{"compound": "AuPdIn2", "space_group": "Pm, #6", "method": "DFT-r2SCAN", "volume per atom [Å³/atom]": 19.7}
{"compound": "C15 TaCr2", "system": "uniaxial strain ε = +1% along [111]", "method": "DFT-PBEsol", "remark": "without LO-TO splitting", "highest phonon wavenumber at q = 0 (without LO–TO splitting) [cm⁻¹]": 419}
{"compound": "Y3InN", "space_group": "Pm-3m, #221", "system": "biaxially strained by +2.25% in the (001) plane", "method": "WC", "density of states N(E) averaged over approximately EF ± 0.2 eV [states/eV per atom]": 0.420}
{"compound": "MgYNO", "space_group": "Pmc21", "method": "DFT-HSE06", "lowest ω_opt(Γ) (< 0 if imaginary) [cm⁻¹]": 109.7}
{"compound": "Sc2HfTe4", "space_group": "Cmmm, #65", "system": "biaxially strained by +2% in the (001) plane", "method": "DFT-r2SCAN", "lowest ω_opt(Γ) (< 0 if imaginary) [cm⁻¹]": 27.79}
{"compound": "AlGa3SnAs2Se", "space_group": "Cm, #8", "method": "DFT-PBEsol", "aggregate shear-wave velocity VS [km/s]": 2.534, "Debye temperature from elastic wave velocities [K]": 288.4}
{"compound": "Ba4SiGeTe8", "space_group": "Pm", "method": "PBEsol+D3(BJ)", "hole conductivity effective mass (directional harmonic mean) [m_0]": 0.330}
{"compound": "NaHgBiBr3Cl3", "space_group": "P1, #1", "method": "AM05", "formation energy [eV atom⁻¹]": -1.03}
{"compound": "ordered CdS0.6Se0.4", "space_group": "I-4m2, #119", "system": "uniaxial strain ε = +2% along [001]", "method": "Stillinger-Weber (force field)", "remark": "without LO-TO splitting", "highest phonon wavenumber at q = 0 (without LO–TO splitting) [cm⁻¹]": 371}
{"compound": "HfTiTe4", "space_group": "P2/m", "method": "HSE06+D3(BJ)", "formation energy [eV atom⁻¹]": -0.90}
{"compound": "CaZn3In", "space_group": "I4mm, #107", "system": "using the BaZn3In cell parameters", "method": "DFT-r2SCAN", "density of states N(E) averaged over approximately EF ± 0.2 eV [states/eV per atom]": 0.439}
{"compound": "B5N4P", "space_group": "I-4", "method": "TASK", "remark": "doubtful", "effective mass of electrons [m_0]": 0.35}